Simulation summary

| compound | system | functional | remark | result |
|---|---|---|---|---|
| bare Cu(111) | reaction TaCl5 → TaCl4* + Cl*, 0.88 nm² cell, gas at 10 Pa | transition-state theory on r²SCAN+rVV10 | this method missed its lab check on sticking probabilities; the product can fall back, so it assumes a further step that takes 1 s | log10 of the net rate per site in s⁻¹ at 150 °C, for this reaction in the absence of competing ones 4.1; log10 of the net rate per site in s⁻¹ at 250 °C, for this reaction in the absence of competing ones 3.8; log10 of the net rate per site in s⁻¹ at 350 °C, for this reaction in the absence of competing ones 2.8; log10 of the net rate per site in s⁻¹ at 450 °C, for this reaction in the absence of competing ones 0.8 |
| a-SiO2 with an OH site density of 4.1 sites/nm² | reaction O-H* + HfCl4 → O-HfCl3* + HCl at a full inhibitor layer of tris(dimethylamino)(methyl)silane (bound by SiMe(NMe2)3 + H* → SiC5H15N2* + C2H7N; 1.4 per nm²), less one molecule per cell,, surface cell area 1.45 nm², p = 10 Pa | transition-state theory on HSE06-D3(BJ)//r²SCAN+rVV10 | not checked against measurements; one patch of a glass that a learned potential made; the slab has a lower form; with estimated vibrations | log10 of the net rate per site in s⁻¹ at 150 °C, for this reaction in the absence of competing ones 4.1; log10 of the net rate per site in s⁻¹ at 250 °C, for this reaction in the absence of competing ones 4.1; log10 of the net rate per site in s⁻¹ at 350 °C, for this reaction in the absence of competing ones 4.1 |
| a-Al2O3 with an OH site density of 7.2 sites/nm² | reaction O-H* + Hf(OiPr)4 → O-Hf(OiPr)3* + iPrOH (Hf(OiPr)4 = tetraisopropoxohafnium), surface cell area 2.22 nm², p = 10 Pa | transition-state theory on HSE06-D3(BJ)//r²SCAN+rVV10 | r2SCAN+rVV10 missed its lab check on sticking probabilities; a higher saddle may lie on the way; an upper limit; includes a surface proton's move; no saddle was found; one patch of a glass that a learned potential made; the slab has a lower form | log10 of the net rate per site in s⁻¹ at 150 °C, for this reaction in the absence of competing ones 4.1; log10 of the net rate per site in s⁻¹ at 250 °C, for this reaction in the absence of competing ones 4.1; log10 of the net rate per site in s⁻¹ at 350 °C, for this reaction in the absence of competing ones 4.0; log10 of the net rate per site in s⁻¹ at 450 °C, for this reaction in the absence of competing ones 4.0 |
| Mo (110), bare | reaction TaCl5 → TaCl4* + Cl* at a full inhibitor layer of aniline (bound by aniline → C6H6N* + ½ H2; 2.6 per nm²), surface cell area 1.54 nm², p = 10 Pa | transition-state theory on rev-vdW-DF2//r²SCAN+rVV10 | not checked against measurements; an unconfirmed saddle; the inhibitors move aside, over an unknown barrier; the product can fall back, so it assumes a further step that takes 1 s; with estimated vibrations | log10 of the net rate per site in s⁻¹ at 250 °C, for this reaction in the absence of competing ones -13.9; log10 of the net rate per site in s⁻¹ at 400 °C, for this reaction in the absence of competing ones -13.9; log10 of the net rate per site in s⁻¹ at 550 °C, for this reaction in the absence of competing ones -13.9 |